First-principles data

r2SCAN predicts that A15 V3Si (Pm-3n) (at 4 GPa) has a cell length a of 4.653 angstrom, a density ρ of 5.964 g/cc, a mean nearest-neighbor separation of 2.395 angstrom, a shortest V nearest-neighbour distance of 2.326 angstrom, a longest V bond length in the first coordination shell of 2.849 angstrom and a volume strain εV of -1.871 %. When V3Si (A15, Pm-3n) at ambient pressure is measured, a = 4.722 Å. When V3Si (Pm-3n) at ambient pressure is measured, the density is 5.73 g/cm³.

PBE gives GeTaNbO6 (P42nm, #102) a calculated lowest direct band-gap energy E_dir of 0.902 eV.